DFT results

Rb4Hg3Sn3F18 [P-3, no. 147]; r²SCAN+rVV10; net magnetic moment 0.00 μB/atom
LiRuO2 [Pnnm, no. 58]; r²SCAN (remark: the magnetic order is undecided); net magnetic moment 0.06 μB/atom
BaPdSi [P213, no. 198]; r²SCAN; net magnetic moment 0.00 μB/atom
K2TeO3 [R3]; r²SCAN+rVV10; net magnetic moment 0.00 μB/atom
Na3Sc7S12 [C2/m, no. 12]; r²SCAN; net magnetic moment 0.00 μB/atom
C15 ScAl2 [Fd-3m]; PBEsol; net magnetic moment 0.00 μB/atom
Th2Pd2Se [I4/mmm, no. 139]; r²SCAN+rVV10; net magnetic moment 0.00 μB/atom
InSb2Te [R-3m, no. 166]; PBE; net magnetic moment 0.00 μB/atom
K4H2Cl [R-3m, no. 166]; r²SCAN+rVV10; net magnetic moment 0.00 μB/atom
K3Ta3O6(BO3)2 [P-62m, no. 189]; r²SCAN+rVV10; net magnetic moment 0.00 μB/atom
Na4AsH [Cmc21, no. 36]; r²SCAN; net magnetic moment 0.00 μB/atom
TbAlGeTe [P3m1, no. 156]; PBEsol (remark: 4f moments left out); net magnetic moment 0.00 μB/atom
IrAsSe [P213, no. 198]; r²SCAN+rVV10; net magnetic moment 0.00 μB/atom
Sc2HfSe4 [P2/m]; r²SCAN+rVV10; net magnetic moment 0.00 μB/atom
ScHg4H3 [P3m1, no. 156]; r²SCAN+rVV10; net magnetic moment 0.00 μB/atom
TlPb2Bi [I4/mmm]; r²SCAN+rVV10; net magnetic moment 0.00 μB/atom
HgZnF3 [P-31m, no. 162]; r²SCAN; net magnetic moment 0.00 μB/atom
HfSnO3 [R-3, no. 148]; r²SCAN+rVV10; net magnetic moment 0.00 μB/atom
Li2PdSi3 [P63/mmc, no. 194]; r²SCAN; net magnetic moment 0.00 μB/atom
BaCa3Pd [Pm-3m]; r²SCAN; net magnetic moment 0.10 μB/atom
Ca4GeO6 [R-3c]; r²SCAN; net magnetic moment 0.00 μB/atom
TaW4 [I4/m]; r²SCAN; net magnetic moment 0.00 μB/atom
Rb3LuGe3O9 [Pnma, no. 62]; r²SCAN; net magnetic moment 0.00 μB/atom
Ac2PtO2 [I4/mmm, no. 139]; HSE06; net magnetic moment 0.00 μB/atom
LuGaF6 [P42/mcm, no. 132]; r²SCAN; net magnetic moment 0.00 μB/atom
ordered Ta0.4Nb0.6 [I4/mmm, no. 139]; r²SCAN; net magnetic moment 0.00 μB/atom
Tl2CaS2 [P-3m1, no. 164]; r²SCAN; net magnetic moment 0.00 μB/atom
Na3CoF6 [P21/c]; r²SCAN+U (remark: the magnetic order is undecided); net magnetic moment 0.00 μB/atom
AgBi2 [I4/mcm, no. 140]; r²SCAN; net magnetic moment 0.00 μB/atom
Na2Li(SH)3 [Cm, no. 8]; r²SCAN+rVV10; net magnetic moment 0.00 μB/atom
AcAlO3 [Pm-3m, no. 221]; HSE06; net magnetic moment 0.00 μB/atom
cubic RbSrCl3; rev-vdW-DF2; net magnetic moment 0.00 μB/atom